crystal; symmetry; case; theory; remark; result
SeO2; Pmc21; P_Se defect (site 2 of 2), site fraction 1/8; rVV10; doubtful: the cell isn't fully relaxed; "total magnetization of the cell 1 μ_B; largest atomic spin magnetic moment 0.145 μ_B"
M-type GdTaO4; C2/c; F substituting for O (4-fold site), 6.25% F; GGA-PBEsol; -; "total magnetization of the cell 27 μ_B; largest atomic spin magnetic moment 6.780 μ_B"
Sn2F3Cl; P213; neutral Cl_i defect, cell size N_atoms = 24; r²SCAN; -; "total magnetization of the cell 1 μ_B; largest atomic spin magnetic moment 0.238 μ_B"
GdAlO3 perovskite; Pnma; Dy substituting for Gd, 25% Dy; AM05+U+SOC; doubtful; "total magnetization of the cell 25.78 μ_B; largest atomic spin magnetic moment 6.824 μ_B; maximum on-site orbital magnetic moment (absolute value) 3.322 μ_B"
wolframite-type TaScO4; -; Cd_Sc defect, site fraction 1/4; r²SCAN; -; "total magnetization of the cell 1 μ_B; largest atomic spin magnetic moment 0.198 μ_B"
TiBaO3; Amm2; Ce_Ba defect, site fraction 1/6; PBEsol+SOC; doubtful: the moment doesn't fit the electron count, so bands are partly filled on this k-mesh; "total magnetization of the cell 0.866 μ_B; largest atomic spin magnetic moment 0.817 μ_B; maximum on-site orbital magnetic moment (absolute value) 0.700 μ_B"
InTlNa2S4; P2/m; neutral V_Na defect (site 2 of 2), cell size N_atoms = 32; r²SCAN; -; "total magnetization of the cell 1 μ_B; largest atomic spin magnetic moment 0.085 μ_B"
baddeleyite (ZrO2); -; Ga_Zr defect, site fraction 1/8; GGA-PBEsol; doubtful; "total magnetization of the cell 0.646 μ_B; largest atomic spin magnetic moment 0.165 μ_B"
RhIr2; Immm; Fe_Rh defect, site fraction 1/9; GGA-PBEsol; doubtful; total magnetization of the cell 1.685 μ_B
Ga3Al5As4Sb4; P1; Ti substituting for Al (site 1 of 5), 1 in 10; PBEsol+SOC; doubtful: the moment doesn't fit the electron count, so bands are partly filled on this k-mesh; "total magnetization of the cell 0.833 μ_B; largest atomic spin magnetic moment 0.597 μ_B; maximum on-site orbital magnetic moment (absolute value) 0.011 μ_B"
HgCdMg2Te4; I-4; As_Te defect, site fraction 1/16; GGA-PBEsol; doubtful; "total magnetization of the cell 0.210 μ_B; largest atomic spin magnetic moment 0.045 μ_B"
Zn4Mg4S7Se; Pm; neutral V_Zn defect (site 4 of 4), cell size N_atoms = 32; LDA; doubtful: the moment doesn't fit the electron count, so bands are partly filled on this k-mesh; "total magnetization of the cell 0.992 μ_B; largest atomic spin magnetic moment 0.242 μ_B"